1. intermetallic CoPt₄Ni₂Cu (P4mm), Mn_Ni defect (site 2 of 2), with 25% manganese: PBEsol+DMFT largest local d moment surviving at long times in the paramagnet 3.662 Bohr magnetons, largest instantaneous d-shell magnetic moment 3.816 Bohr magnetons
2. BaTiN₂ (barium titanium nitride) (P4/nmm): PBEsol+DMFT largest local d moment surviving at long times in the paramagnet 0.062 Bohr magnetons, largest instantaneous d-shell magnetic moment 1.382 Bohr magnetons
3. TaNb₄VC₃ (tantalum niobium vanadium carbide) (P3m1): PBEsol+DMFT largest local d moment surviving at long times in the paramagnet 0.179 Bohr magnetons, largest instantaneous d-shell magnetic moment 1.800 Bohr magnetons
4. Ir3Co11 (P-6m2): PBEsol+DMFT largest local d moment surviving at long times in the paramagnet 0.800 Bohr magnetons, largest instantaneous d-shell magnetic moment 1.636 Bohr magnetons
5. intermetallic Y₂RhPd (P4/mmm): PBEsol+DMFT largest local d moment surviving at long times in the paramagnet 0.057 Bohr magnetons, largest instantaneous d-shell magnetic moment 1.186 Bohr magnetons
6. intermetallic IrPt₄Ni₇ (P3̄m1), Co_Ni defect (site 1 of 4), with 14.3% cobalt: PBEsol+DMFT largest local d moment surviving at long times in the paramagnet 1.499 Bohr magnetons, largest instantaneous d-shell magnetic moment 1.887 Bohr magnetons
7. intermetallic ZrRhAl₅ (P4/mmm), Zn_Al defect (12-fold site), with 5% zinc: PBEsol+DMFT largest local d moment surviving at long times in the paramagnet 0.000 Bohr magnetons, largest instantaneous d-shell magnetic moment 1.078 Bohr magnetons
8. intermetallic CrFe₂Al (P4/mmm): PBEsol+DMFT largest local d moment surviving at long times in the paramagnet 0.516 Bohr magnetons, largest instantaneous d-shell magnetic moment 2.040 Bohr magnetons, quasi-particle mass in units of the bare band mass 1.560
9. intermetallic ScIrCoGa (F4̄3m), Nb_Sc defect, 1 out of 8: PBEsol+DMFT largest local d moment surviving at long times in the paramagnet 0.414 Bohr magnetons, largest instantaneous d-shell magnetic moment 1.652 Bohr magnetons
10. intermetallic Ti₂Pt₃Zn(100) surface (C2/m), film 4.1 angstroms in thickness: PBEsol+DMFT largest local d moment surviving at long times in the paramagnet 0.243 Bohr magnetons, largest instantaneous d-shell magnetic moment 1.596 Bohr magnetons, quasi-particle mass in units of the bare band mass 1.181
11. intermetallic CrAl₂(001) surface (I4₁/amd), film 5.8 angstroms in thickness: PBEsol+DMFT largest local d moment surviving at long times in the paramagnet 3.565 Bohr magnetons, largest instantaneous d-shell magnetic moment 3.777 Bohr magnetons
12. NiHgF₆ (nickel mercury fluoride) (R3̄), V_Ni× defect, 32-atom supercell: PBEsol+DMFT largest local d moment surviving at long times in the paramagnet 0.201 Bohr magnetons, largest instantaneous d-shell magnetic moment 1.162 Bohr magnetons
13. DyNi₂Ge₂ (dysprosium nickel germanide) (I4/mmm), (100) face, film 4.0 angstroms in thickness: PBEsol+DMFT largest local d moment surviving at long times in the paramagnet 0.060 Bohr magnetons, largest instantaneous d-shell magnetic moment 0.988 Bohr magnetons, quasi-particle mass in units of the bare band mass 1.135
14. intermetallic IrCo₂Pt(100) surface (P4/nmm), film 7.4 angstroms in thickness: PBEsol+DMFT largest local d moment surviving at long times in the paramagnet 1.410 Bohr magnetons, largest instantaneous d-shell magnetic moment 1.824 Bohr magnetons, quasi-particle mass in units of the bare band mass 2.223
15. HfTi7C4N4 (R3m): PBEsol+DMFT largest local d moment surviving at long times in the paramagnet 0.115 Bohr magnetons, largest instantaneous d-shell magnetic moment 1.499 Bohr magnetons
16. MnB (manganese boride) (I4₁/amd): PBEsol+DMFT largest local d moment surviving at long times in the paramagnet 1.316 Bohr magnetons, largest instantaneous d-shell magnetic moment 2.271 Bohr magnetons
17. NiSe₂ (nickel selenide) (P3̄m1), ultrathin sheet, 5L: PBEsol+DMFT largest local d moment surviving at long times in the paramagnet 0.082 Bohr magnetons, largest instantaneous d-shell magnetic moment 1.090 Bohr magnetons, quasi-particle mass in units of the bare band mass 1.132
18. A15 Nb₃Ge (Pm3̄n): PBEsol+DMFT largest local d moment surviving at long times in the paramagnet 0.161 Bohr magnetons, largest instantaneous d-shell magnetic moment 1.730 Bohr magnetons, quasi-particle mass in units of the bare band mass 1.119
19. Heusler MnCo₂Ge, Mo_Mn defect, 1 out of 8: PBEsol+DMFT largest local d moment surviving at long times in the paramagnet 3.435 Bohr magnetons, largest instantaneous d-shell magnetic moment 3.608 Bohr magnetons
20. Heusler TaCo₂Al, Cd_Al defect, 1 out of 8: PBEsol+DMFT largest local d moment surviving at long times in the paramagnet 0.483 Bohr magnetons, largest instantaneous d-shell magnetic moment 1.454 Bohr magnetons
21. Sc3Ir2Co (P-3m1), neutral Ir vacancy (site 2 of 3), 36-atom cell: PBEsol+DMFT largest local d moment surviving at long times in the paramagnet 0.334 Bohr magnetons, largest instantaneous d-shell magnetic moment 1.468 Bohr magnetons
22. TiMoSi (titanium molybdenum silicide) (Pnma), (001) face, film 8.0 angstroms in thickness: PBEsol+DMFT largest local d moment surviving at long times in the paramagnet 0.117 Bohr magnetons, largest instantaneous d-shell magnetic moment 1.774 Bohr magnetons, quasi-particle mass in units of the bare band mass 1.137
23. intermetallic ZrNiBi (Cmcm): PBEsol+DMFT largest local d moment surviving at long times in the paramagnet 0.047 Bohr magnetons, largest instantaneous d-shell magnetic moment 1.038 Bohr magnetons, quasi-particle mass in units of the bare band mass 1.076
24. intermetallic RhPd₅ (P4/mmm): PBEsol+DMFT largest local d moment surviving at long times in the paramagnet 0.378 Bohr magnetons, largest instantaneous d-shell magnetic moment 1.340 Bohr magnetons, quasi-particle mass in units of the bare band mass 1.296
25. intermetallic Zr₃Ni₂PdAl₃ (P6̄2m): PBEsol+DMFT largest local d moment surviving at long times in the paramagnet 0.058 Bohr magnetons, largest instantaneous d-shell magnetic moment 1.057 Bohr magnetons, quasi-particle mass in units of the bare band mass 1.086
26. YFeCrSi₂ (yttrium iron chromium silicide) (I4̄m2), (100) face, film 5.8 angstroms in thickness: PBEsol+DMFT largest local d moment surviving at long times in the paramagnet 3.447 Bohr magnetons, largest instantaneous d-shell magnetic moment 3.690 Bohr magnetons
27. Fe2Al3 (I4/mmm), (001) surface, 14.2 Å film: PBEsol+DMFT largest local d moment surviving at long times in the paramagnet 0.277 Bohr magnetons, largest instantaneous d-shell magnetic moment 1.625 Bohr magnetons, quasi-particle mass in units of the bare band mass 1.413
28. Bi₂FeAlO₆ (bismuth iron aluminum oxide) (R3̄): PBEsol+DMFT (remark: not the ground state) largest local d moment surviving at long times in the paramagnet 4.720 Bohr magnetons, largest instantaneous d-shell magnetic moment 4.745 Bohr magnetons
29. Hf₂Zr₂VS₁₀ (hafnium zirconium vanadium sulfide) (C2/m), Sᵢ× defect, 30-atom supercell: PBEsol+DMFT largest local d moment surviving at long times in the paramagnet 1.635 Bohr magnetons, largest instantaneous d-shell magnetic moment 2.184 Bohr magnetons
30. Pd (R3̄m): PBEsol+DMFT largest local d moment surviving at long times in the paramagnet 0.140 Bohr magnetons, largest instantaneous d-shell magnetic moment 0.736 Bohr magnetons, quasi-particle mass in units of the bare band mass 1.303
31. intermetallic Fe₂CoPd₃ (P4/mmm): PBEsol+DMFT largest local d moment surviving at long times in the paramagnet 2.837 Bohr magnetons, largest instantaneous d-shell magnetic moment 2.977 Bohr magnetons
32. Ca₂MnI₆ (calcium manganese iodide) (R3̄): PBEsol+DMFT largest local d moment surviving at long times in the paramagnet 4.874 Bohr magnetons, largest instantaneous d-shell magnetic moment 4.887 Bohr magnetons